r2SCAN molecular dynamics gives one impact of a neutral 15 eV Ar atom on initially bare Si(100), with buckled dimers (p(2×2)), after adding 10.2 Cl per nm² (incident along the normal, aimed at a point 0.1 Å from the highest atom, which is Cl, on a line that passes 0.10 Å from Cl 1.0 Å above the top and 1.68 Å from Si at the top, slab at 0 K) (remark: not checked against measurements; one trajectory, not a mean) a number of the slab's bonds left broken (between the atoms that remain, after relaxing) of 3 and a number of new bonds in the slab (between the atoms that remain, after relaxing) of 2.
RPBE molecular dynamics gives one impact of a neutral 25 eV Ar atom on β-Si$_{3}$N$_{4}$ (0001) with surface densities of 6.0 F and 6.0 NH per square nanometre (normal-incidence trajectory, lateral offset 0.15 Å from H (0.7 Å above top) and 0.52 Å from N (0.2 Å below top), T = 0 K) (remark: not checked against measurements; one trajectory, not a mean) a number of the slab's bonds left broken (between the atoms that remain, after relaxing) of 1 and a number of new bonds in the slab (between the atoms that remain, after relaxing) of 1.